Simulation summary

| formula | space group | functional | remark | energy of mixing from HgCoS2 and CuCoS2 in the R-3m structure [meV/atom] |
|---|---|---|---|---|
| Co4Hg3CuS8 | R-3m | DFT (r2SCAN) | doubtful: the cell and its end members may not have kept one structure | 25.52 |
| Co2HgCuS4 | P2/m | BEEF-vdW | doubtful: it includes the strain energy of another functional's geometry | 33.21 |